Task: estimate the mBEEF result for NbRu<sub>6</sub>Si<sub>5</sub> (Cmmm, no. 65).
Answer: N(E) within ~0.4 eV of E<sub>F</sub> 0.485 states/eV per atom

Task: estimate the r2SCAN+rVV10 result for Ca4Hf3TiO11 (Pm).
Answer: N(E) within ~0.4 eV of E<sub>F</sub> 0.150 states/eV per atom

Q: What does hybrid DFT (HSE06) give for Ta3In2S6 (R32) (remark: doubtful: it relaxed to a cell whose proportions differ from the given one's by over 8%)?
A: The N(E) within ~0.4 eV of E<sub>F</sub> is 0.207 states/eV per atom.

Task: estimate the hybrid DFT (HSE06) result for Ni<sub>3</sub>GeS<sub>4</sub> (Amm2, no. 38).
Answer: N(E) within ~0.4 eV of E<sub>F</sub> 0.493 states/eV per atom

Task: estimate the DFT (r2SCAN) result for Y<sub>8</sub>AsPS<sub>4</sub> (Amm2, no. 38).
Answer: N(E) within ~0.4 eV of E<sub>F</sub> 0.531 states/eV per atom

Q: What does PBEsol+SOC give for TaFe<sub>3</sub> (Fm-3m, no. 225)?
A: The N(E) within ~0.4 eV of E<sub>F</sub> is 0.634 states/eV per atom, the maximum spin magnetic moment on a single atom is 2.539 Bohr magnetons and the largest orbital moment magnitude on any atom is 0.075 Bohr magnetons.

Task: estimate the DFT (LDA) result for ReSSe (Pm, no. 6).
Answer: N(E) within ~0.4 eV of E<sub>F</sub> 0.324 states/eV per atom

Task: estimate the hybrid DFT (HSE06) result for AgAuGa2Se8 (P-1).
Answer: N(E) within ~0.4 eV of E<sub>F</sub> 0.288 states/eV per atom

Task: estimate the hybrid DFT (HSE06) result for PdPtB (Cm, no. 8).
Answer: N(E) within ~0.4 eV of E<sub>F</sub> 0.204 states/eV per atom

Q: What does DFT (r2SCAN) give for Cs<sub>2</sub>NiRhS<sub>4</sub> (P2/c, no. 13) (-3% uniaxial strain along [010], other dimensions held)?
A: The N(E) within ~0.4 eV of E<sub>F</sub> is 0.295 states/eV per atom, the spin polarisation near the Fermi level is 94.24 %, the maximum spin magnetic moment on a single atom is 0.940 Bohr magnetons, the strain-induced change in total energy is 7.959 meV per atom and the uniaxial stress (tension positive) is -3.826 GPa.

Task: estimate the DFT (r2SCAN) result for Ir<sub>4</sub>Rh<sub>4</sub>Zn<sub>4</sub>MgAl<sub>3</sub> (P-42m, no. 111) (remark: doubtful).
Answer: N(E) within ~0.4 eV of E<sub>F</sub> 0.337 states/eV per atom

Task: estimate the DFT (r2SCAN) result for Sn3CuPd2 (R-3c).
Answer: N(E) within ~0.4 eV of E<sub>F</sub> 0.423 states/eV per atom